Task: estimate the rev-vdW-DF2 result for the reaction N(CH3)2* + NH3* → HN(CH3)2* + NH2* on N-terminated ε-TaN(10-11).
Answer: N-H distance in the transition state (breaking bond) 1.31 Å, N-H distance in the transition state (forming bond) 1.30 Å, magnitude of the transition state's imaginary frequency (rigid slab) 1078 cm-1, net Bader charge on the adsorbate in the transition state -0.53 e and zero-point correction to the forward barrier -0.12 eV

Task: estimate the rev-vdW-DF2 result for N2H4* → NH2NH* + H* on Ru(0001) precovered with 11.8 O/nm² (1.02 nm² cell).
Answer: N-H distance in the transition state (breaking bond) 1.51 Å, magnitude of the transition state's imaginary frequency (rigid slab) 1161 cm-1, net Bader charge on the adsorbate in the transition state 0.14 e and zero-point correction to the forward barrier -0.26 eV

Q: What does rev-vdW-DF2 give for the reaction of adsorbed Mo(NH)F4 to form adsorbed Mo(HF)NF3 at the molybdenum/nitrogen-terminated (001) face of beta-phase Mo2N?
A: The N-H distance in the transition state (breaking bond) is 1.33 Å, the F-H distance in the transition state (forming bond) is 1.15 Å, the magnitude of the transition state's imaginary frequency (rigid slab) is 815 cm-1, the net Bader charge on the adsorbate in the transition state is -1.60 e and the zero-point correction to the forward barrier is -0.13 eV.

Task: estimate the rev-vdW-DF2 result for the bond scission of adsorbed N2H4 that gives NH2NH* and H* on rhodium (211).
Answer: N-H distance in the transition state (breaking bond) 1.61 Å, magnitude of the transition state's imaginary frequency (rigid slab) 842 cm-1, net Bader charge on the adsorbate in the transition state -0.03 e and zero-point correction to the forward barrier -0.25 eV